Computed values

We ran harmonic transition-state theory on optB88-vdW//rev-vdW-DF2 on CH3OH* → CH3O* + H* on Cp-precovered Ru(10-15) (1.8 Cp/nm²) (1.69 nm² surface supercell) (remark: the same calculation in rev-vdW-DF2 missed its lab check on clean surfaces' barriers) and found that its log10 of the forward rate constant in s⁻¹ (200 °C) is 8.3, its log10 of the forward rate constant in s⁻¹ (300 °C) is 9.1, its log10 of the forward rate constant in s⁻¹ (400 °C) is 9.7 and its log10 of the backward rate constant in s⁻¹ (300 °C, per site at unit coverages) is 0.8.
When wurtzite GaN with 33.3% Gd on the cation sublattice (+3% biaxially strained (0001) film, disorder represented by a single Ga32Gd16N48 SQS, concerted polarization flip through the flat-layered hexagonal structure) is calculated with LDA, the spontaneous polarization (half the charge switched along c) is 93.9 μC/cm².
We ran RPBE on barium stannate (BaSnO3) (Pm-3m) (cubic perovskite phase, loaded in tension along [111] under uniaxial-stress conditions) (remark: the same calculation in r2SCAN missed its lab check; in r2SCAN an instability sets in before the peak) and found that its ideal tensile strength (first peak of the true stress) is 28.8 GPa.
When the Cu-Al pair (Cu_i–Al_Hf) in monoclinic hafnium oxide (P21/c) (charge +3, spin 1/2, about C1 symmetry, nucleus: O with 1 Cu at 1.80 Å, 1 Al at 2.18 Å and 2 Hf at 2.23 to 2.36 Å, 2.61 Å from the atom with the most spin) is calculated with HSE06, the isotropic ¹⁷O hyperfine coupling a is -4.11 MHz, the axial ¹⁷O hyperfine coupling b (A∥ = a + 2b) is -4.96 MHz, the quadrupole coupling eQVzz/h of ¹⁷O is -6.92 MHz, the field-gradient asymmetry η is 0.37, the net spin on the atom (in its Voronoi cell) is 0.027 electrons and the net s spin on the atom (in its PAW sphere) is 0.001 electrons.
We ran r2SCAN on a suspended 0.6 nm diameter [110]-oriented nanowire of tantalum carbide (TaC) (Fm-3m) (wire stoichiometry Ta4C4, 8 atoms in the 1D unit cell) (remark: magnetic here, unlike the bulk, perhaps spuriously) and found that its largest atomic magnetic moment is 0.34 μB, its lowest atomic magnetic moment (negative if opposed to the largest) is -0.34 μB and its net sum of the atomic magnetic moments (per 8-atom cell) is 0.00 μB.
We ran LAK on r2SCAN geometries on an O atom (bonded to 1 Ga and 2 Zn at 1.83 to 1.95 Å) in amorphous Ga-Zn-O with Ga:Zn = 2:1 (quenched, defect-free, sample ID 8) (remark: such values missed their lab check; a learned potential made the glass) and found that its quadrupole coupling C_Q of ¹⁷O is 4.92 MHz.
When the reaction Ti(C2H5)CpCl2* → TiCpCl2* + C2H5* on Al-terminated Al3Ti(110) is calculated with optB88-vdW//rev-vdW-DF2 (remark: the same calculation in rev-vdW-DF2 missed its lab check; a bond is so stretched that an adsorbate may be little more than its pieces; no saddle was found on the path), the energy of the proposed path's top above the adsorbed reactant is 0.37 eV.
We ran r2SCAN on an excess hydrogen atom in a-W64B20N16 (energetically preferred site at half saturation, equilibrated with an ideal H2 gas reservoir, averaged over cells) (remark: not checked against measurements; a learned potential made the glass) and found that its log10 of the gas pressure in bar (25 °C) is 5.9, its log10 of the gas pressure in bar (100 °C) is 6.0 and its log10 of the gas pressure in bar (400 °C) is 6.5.
We ran HISS on the vacancy-Hf pair (V_N–Hf_Al) in wurtzite aluminum nitride (P63mc) (spin state with total moment 2 μB for defect charge 0 and 1 μB for defect charge -1) (remark: this method missed its lab check) and found that its transition level above valence band (0/-1) is 4.86 eV and its transition level below conduction band (0/-1) is 1.76 eV.
We ran r2SCAN+rVV10 on Gd,F-codoped monoclinic Hf0.5Zr0.5O2 (P21/c) with Gd on 12.5% of cation sites and F on 6.25% of anion sites (fully relaxed, single Hf14Zr14Gd4O60F4 SQS) (remark: not checked against measurements) and found that its Hill bulk modulus is 171 GPa and its Hill shear modulus is 86 GPa.
When Ag segregant at the Ta-terminated Mo(110)/WC-type TaN(0001) coincidence interface (one solute atom per 1.05 nm², with TaN strained 1.4% and -0.7% to fit a 15:14 surface-cell match at 0.4° rotation) is calculated with r2SCAN (remark: this method missed its lab check; an idealized interface, with no sites tried inside the TaN; the host has moments that may be an artifact), the Rice-Wang change in the work of separation per solute atom (negative if embrittling) (solute on the TaN fracture surface) is -1.83 eV and the change in the work of separation per area (solute on the TaN fracture surface) is -0.28 J/m².
When vanadium substituting for Mg in periclase (magnesium oxide) (charge +1, spin 1, about D4h symmetry, nucleus: O with 1 V at 2.08 Å and 5 Mg at 2.11 to 2.14 Å, 2.08 Å from the atom with the most spin, mean of 2 alike) is calculated with r2SCAN on HSE06 geometries, the quadrupole coupling eQVzz/h of ¹⁷O is -1.45 MHz and the net spin on the atom (in its Voronoi cell) is 0.046 electrons.
When the reaction O-SnCl3* + H2O → O-SnCl2(OH)* + HCl (co-reactant's ligand exchange; following O-H* + SnCl4 → O-SnCl3* + HCl; the grafted Sn is bonded to one O and one OH of the surface) on a-InGaZnO4 (6.9 OH/nm²) (1.16 nm² surface cell) is calculated with r2SCAN+rVV10 (remark: one patch of a glass that a learned potential made), the length of the new Sn-O bond in the product is 2.05 Å.
We ran RPBE on tungsten carbide (WC) (P-6m2) (WC-type phase, under pure shear stress on (11-22) along [11-2-3]) (remark: the same calculation in r2SCAN missed its lab check) and found that its ideal shear strength (first peak of the true stress) is 53.5 GPa.
When OH adsorbed on the clean InAs(110) surface (non-dissociative adsorption, θ = 0.64 nm⁻²) is calculated with r2SCAN+rVV10, the deformation energy of the surface is 1.63 eV, the deformation energy of the adsorbate is 0.00 eV, the interaction energy of the deformed adsorbate and surface is -3.88 eV, the nonlocal dispersion term of the adsorption energy is -0.10 eV, the zero-point energy change on adsorption is 0.13 eV and the highest harmonic wavenumber of the adsorbate is 3614 cm-1.
When the H-Zr pair (H_i–Zr_La) in hexagonal lanthanum oxide (P-3m1) (charge +1, spin 1/2, about C1 symmetry, nucleus: La with 7 O at 2.35 to 2.73 Å, 3.44 Å from the atom with the most spin) is calculated with DD-PBE0 on HSE06 geometries (remark: this charge is never the stable one), the net spin on the atom (in its Voronoi cell) is 0.011 electrons.